Calculated properties

r²SCAN run on amorphous indium gallium zinc oxide with an atomic ratio of In:Ga:Zn = 2:1:2, H atom (neighbours In at 1.87 Å (which has 4 O), In at 1.88 Å (5 O); nearest O at 2.47 and 2.68 Å; H at 2.08 Å) at an O vacancy holding two H (charge 0; as two H on metals; the missing O was bonded to 3 In and 1 Ga; nearest metals Ga at 1.9 Å, In at 2.3 Å, In at 2.6 Å, In at 2.6 Å and Ga at 3.3 Å) (remark: such values missed their lab check, which had only other elements; a learned potential made the glass) finished: quadrupole coupling C_Q of ²H = 0.074 MHz, field-gradient asymmetry η = 0.04
r²SCAN run on TiSi₂ (titanium disilicide) (Fddd), C54 crystal structure, unit cell chosen so that b0 < a0 < c0 finished: Bader charge of Ti (on the site beside 10 Si) = 1.22 e, Bader charge of Si (on the site beside 5 Si and 5 Ti) = -0.61 e
ωB97X-D3(BJ) run on gaseous ScCl2Br, name: bromodichloroscandium finished: Sc-Cl distance (center to ligand) = 2.265 Å, Sc-Br distance = 2.417 Å, Br-Sc-Cl angle = 120 degrees, Cl-Sc-Cl angle = 120 degrees
optB88-vdW//rev-vdW-DF2 run on cleavage of bromine from surface-bound SiHBr₂, with SiHBr and Br both staying adsorbed, on NbSi₂(101̄2) terminated by silicon (remark: the same calculation in rev-vdW-DF2 missed its lab check; no saddle, as the path falls straight to the products) finished: energy of the proposed path's top above the adsorbed reactant = 0.01 eV
r²SCAN+rVV10 run on one molecule of H₂S on a pristine free-standing double layer of hexagonal SiO₂, saddle-point configuration for penetration finished: shortest distance from the molecule's S to the sheet's O = 2.65 Å, longest S-H bond length in the molecule = 1.339 Å, widening of the opening (mean in-plane move of the nearest atoms away from the guest) = 0.10 Å, largest displacement of an atom of the sheet = 0.27 Å, deformation energy of the sheet = 0.57 eV, net spin moment = 0.00 μB
rev-vdW-DF2//r²SCAN+rVV10 run on bare Ru(0001), reaction [C5H6O2]H* + Hf(NMe2)4 → [C5H6O2]Hf(NMe2)3* + HNMe2 (Hf(NMe2)4 = tetrakis(dimethylamido)hafnium) at a full inhibitor layer of acetylacetone (enol) (bound by Hacac → C5H7O2* + ½ H2; 2.5 per nm²), less one molecule per cell,, 1.57 nm² cell (remark: not checked against measurements) finished: reaction energy (from the separated reactants to the adsorbed products) = -1.43 eV
r²SCAN+rVV10//rev-vdW-DF2 run on surface reaction NH₃(ads) → NH₂(ads) + H(ads) on Cp-covered Mo(110) (1.7 Cp nm⁻²), 1.75 nm² surface supercell (remark: the same calculation in rev-vdW-DF2 missed its lab check on clean surfaces' barriers; the clean surface's cell may differ in width) finished: energy of the transition state less that on the clean surface, both relative to the gas = 0.21 eV
PBEsol on r²SCAN geometries run on AlAs (aluminium arsenide) (F4̄3m), (111) ISF finished: step in an electron's potential energy across the fault (going towards the cation face) = 0.048 eV
DD-PBE0 + transition-state theory with r²SCAN prefactors run on interstitial H in amorphous In-Ga-Zn oxide (In:Ga:Zn = 10:1:1), 177-atom sample no. 6 (remark: a learned potential made the glass; the activation energy is too high, to judge by measurements) finished: activation energy of the defect's diffusivity (charge +1, 100 to 400 °C) = 1.21 eV, log10 of the diffusivity's Arrhenius prefactor in cm²/s (charge +1, 100 to 400 °C) = -1.3
r²SCAN run on interstitial O at the Σ5 (310)[001] symmetric tilt grain boundary in θ-CuAl2, area per solute atom of 0.91 nm² (remark: not checked against measurements) finished: Rice-Wang change in the work of separation per solute atom (negative if embrittling) (solute left where the cleavage finds it) = 0.00 eV, change in the work of separation per area (solute left where the cleavage finds it) = 0.00 J/m², free-surface segregation energy from an interstitial site in bulk CuAl2 (negative if bound) (solute left where the cleavage finds it) = -0.18 eV
r²SCAN run on CoSi₂ (cobalt disilicide) (Fm3̄m), unsupported (100) film with a thickness of 0.71 nm, made, 5 atomic planes, Si termination on each side, ordered Cl adsorption on the top surface at 7.1 atoms nm⁻² (remark: this method missed its lab check on elements' work functions) finished: work function (mean of the top and bottom faces) = 5.18 eV
RPBE run on Cu substituting for Al at the coincidence interface of Al-terminated θ-CuAl2(001) with Ti(0001), one antisite atom in 1.08 nm², cells matched 3:15 at the surfaces, in-plane twist 15°, Ti strains 0.1% and -3.6% (remark: not checked against measurements; an idealized interface, with no sites tried inside the Ti; the partner has distorted; the interface was relaxed in a higher electronic state) finished: segregation energy from a substitutional site in bulk CuAl2 (negative if bound) (most stable site) = -0.31 eV